DFT results

Task: estimate the r2SCAN result for Ag2YBiTe4 (space group P2/m) (remark: doubtful: the gap is so narrow that the bands may be crossed or inverted).
Answer: computed band-gap energy 0.04 eV

Task: estimate the r2SCAN result for MgZn3Ge4As8 (space group P1).
Answer: formation energy -0.25 eV/atom

Q: What does vdW-DF-cx give for Mg4ZnS3Se2 (space group R3m) (+1% biaxial strain in the (0001) plane)?
A: The cell volume per atom is 24.4 Å³ per atom.

Task: estimate the GAM result for Y6InSnC2 (space group Fm-3m).
Answer: N(E) within ~0.2 eV of EF 0.306 states/eV per atom

Q: What does LDA give for MoSi2-type Au2Al (space group I4/mmm) (+2% biaxial strain parallel to (110))?
A: The cell volume per atom is 16.1 Å³ per atom.

Task: estimate the AM05 result for ZrTiV2N4 (space group Pmmm).
Answer: N(E) within ~0.2 eV of EF 0.646 states/eV per atom

Q: What does PBEsol give for HfAlC2 (space group P4/mmm) (-2.4% uniaxial strain along [001])?
A: The N(E) within ~0.2 eV of EF is 0.582 states/eV per atom, the mean Fermi velocity ⟨vF⟩ is 4.503 10⁵ m/s, the ΔE vs. the undeformed cell is 6.621 meV atom⁻¹ and the σ (uniaxial, tension positive) is -8.086 GPa.

Task: estimate the r2SCAN+D3(BJ)-ATM result for SrCaHgF6 (space group Imm2).
Answer: static dielectric constant ε0 8.2

Q: What does PET-MAD-S 1.6 (machine-learned potential) give for L12-ordered Au3Cu (-2% biaxial strain parallel to (110)) (remark: without LO-TO splitting)?
A: The ω_max(Γ) is 163 1/cm.

Task: estimate the BEEF-vdW result for Hf2WB2 (space group P4/mbm) (fixed Ta2WB2 cell).
Answer: N(E) within ~0.2 eV of EF 0.428 states/eV per atom

Task: estimate the HISS+SOC result for GeIn4STe6 (space group P-3m1) (fixed GeSc4STe6 cell).
Answer: computed band-gap energy 0.00 eV

Task: estimate the vdW-DF result for HfNb2TaC4 (space group P2/m).
Answer: formation energy -0.79 eV/atom